{"formula": "amorphous In₂O₃", "case": "O atom (bonded to 4 In; 3.44 Å from the defect) at an O vacancy (charge 0; the missing O was bonded to 3 In; nearest metals In at 1.8 Å, In at 2.0 Å, In at 2.6 Å, In at 3.5 Å and In at 3.8 Å)", "xc": "r2SCAN", "remark": "not checked against measurements; a learned potential made the glass; the structure isn't a minimum in HSE06; with the core hole its sign may differ", "O 1s binding energy shift in the initial-state approximation, relative to the O mean in the pristine film [eV]": 0.10, "initial-state contribution to the O 1s binding energy shift, referenced to the same atom with no defect present [eV]": -0.10}
{"formula": "activated complex for hydrogen diffusion into the (111) face of palladium", "case": "the weakest-bound atom of a 15.1 H atoms/nm² adlayer (9 per cell), others kept on the surface, between its most stable site within 2.15 Å below the surface and that 2.15–4.3 Å deep", "xc": "rev-vdW-DF2", "smaller of the two hydrogen normal-mode frequencies transverse to the reaction path with the host immobilized [1/cm]": 1411, "vibrational wavenumber of H in the frozen host (upper of two modes normal to the path) [1/cm]": 1414}
{"formula": "WH₂(O)Cl₂ + BH₃ → WH₃(O)Cl + BH₂Cl (gas-phase ligand exchange)", "xc": "collision-limit rate theory on CCSD(T)//ωB97X-D3(BJ)", "remark": "not checked against measurements; no saddle was found, and the real rate may be far lower", "log10 of the upper-bound bimolecular rate constant in cm³/(molecule·s) at 100 °C (high-pressure limit)": -9.4, "log10 of the upper-bound bimolecular rate constant in cm³/(molecule·s) at 200 °C (high-pressure limit)": -9.3, "log10 of the upper-bound bimolecular rate constant in cm³/(molecule·s) at 300 °C (high-pressure limit)": -9.3, "log10 of the upper-bound bimolecular rate constant in cm³/(molecule·s) at 400 °C (high-pressure limit)": -9.2}
{"formula": "amorphous 5:1:3 indium-gallium-zinc oxide", "case": "O atom (bonded to 2 In and 2 Zn at 1.91 to 2.23 Å) (the lower in coupling of 2 such), sample 5, generated by quenching, no defect introduced", "xc": "LAK on r²SCAN geometries", "remark": "such values missed their lab check; a learned potential made the glass", "oxygen-17 quadrupolar coupling C_Q [MHz]": -1.11}
{"formula": "tungsten (W)", "sg": "Pm3̄n, No. 223", "case": "dissolved Fe", "xc": "r2SCAN", "remark": "this method missed its lab check on differences between solutes", "equilibrium activation enthalpy of vacancy-assisted diffusion, with its most stable site as the zero of energy [eV]": 6.73}
{"formula": "TiN(001)/monoclinic HfO₂(010)/TiN(001) capacitor with excess oxygen (7.5 atoms/nm²)", "case": "Ti atom (bonded to 6 N at 1.96 to 2.34 Å; bonded to the added N; 0.3 Å into the electrode from the electrode's outer plane) at N on O's site (1.5 Å into the monoclinic HfO2(010) from the electrode's outer plane) in a stack", "xc": "PBEsol ΔSCF on r²SCAN geometries", "remark": "atoms' shifts narrowly missed their lab check; one small model of the interface; includes a wider rearrangement of the stack", "Ti 2p binding energy shift with respect to the same atom without the defect [eV]": -0.57, "Ti 2p binding-energy shift excluding final-state screening, vs. the same atom with no defect [eV]": -0.47, "core-hole screening contribution to the Ti 2p shift with respect to the same atom in the absence of the defect [eV]": -0.10}
{"formula": "sapphire (alumina)", "case": "Mo interstitial, charge +2, spin 1, about S6 symmetry, nucleus: Mo with 6 O at 2.07 Å and 2 Al at 2.30 Å, part of the defect and with the most spin", "xc": "r²SCAN on HSE06 geometries", "remark": "not checked against measurements", "⁹⁵Mo quadrupolar coupling constant CQ [MHz]": 1.23}
{"formula": "zinc-blende CdTe", "sg": "F-43m", "case": "As on Te's site next to P on Te's site, charge +2, C1 symmetry, local vibrational mode: the highest of 5 found about its light atoms, mainly a stretch of As-P", "xc": "r2SCAN", "remark": "the defect has a further local mode, which wasn't calculated", "fraction of the mode's kinetic energy localized on the defect's P atom": 0.72, "mode kinetic energy fraction on As at 2.33 Å from the defect's P": 0.27, "angle between ⟨111⟩ and the displacement of the defect P atom [°]": 18}
{"formula": "adsorbate-free Pt(111) surface", "case": "ordered monolayer of the amine C8H19N (R-NH2 → RNH2*, R = octyl), coverage 5 molecules nm⁻², 1 per surface cell", "xc": "optB88-vdW on rev-vdW-DF2 geometries", "remark": "this kind of calculation missed its lab check; such changes were mostly too negative; noisy by about 0.05 eV", "coating-induced work function change [eV]": -3.69}
{"formula": "otherwise H-covered Ge(110)", "case": "band of the bend of GeH bonded to three Ge (2 modes per cell) at the reacting site after the step SiH3* → SiH* + H2(g) (at two bonded surface atoms (Ge-SiH3 and Ge-H)), 1.4 nm² cell", "xc": "r²SCAN+rVV10", "remark": "not checked against measurements; the product may have lower forms", "absolute IR intensity A per cell (E-field perpendicular to the surface) [km/mol]": 1.4}
{"formula": "initially bare amorphous HfO2, then modified (O replaced by 2 F: 2.5 per nm²)", "case": "recoil ejection of HfF from the surface, kick along the outward normal to the group HfF as a whole with ligands that it shared with its neighbours, which has 3 Hf-O, 3 Hf-F and 1 F-Hf bonds to the surface and whose Hf lies 2.83 Å below the highest atom, 1.19 nm² cell at 0 K, one trajectory after a recoil of 17.96 eV, the departing fragment being the kicked atoms with any ligands that hung on them, less any that have broken away", "xc": "r²SCAN molecular dynamics", "remark": "may be off, as the trajectory didn't conserve energy well; a learned potential made the glass", "peak retarding force on the leaving fragment [eV/Å]": 8.54, "rise of the departing fragment at the greatest force [Å]": 0.75}
{"formula": "a-InGaZnO₄ (6.9 OH/nm²)", "case": "C atom (bonded to H and 2 C; one of 5 alike) of intact adsorbed aniline, areal coverage of 0.86 per square nanometer", "xc": "HSE06 ΔSCF on r²SCAN+rVV10 geometries", "remark": "not checked against measurements; one small patch, and a learned potential made the glass; the surface is metastable, as it has a lower form", "ΔEB C 1s vs. gas-phase aniline C bonded to H and 2 C, mean over 5 such atoms [eV]": -0.02}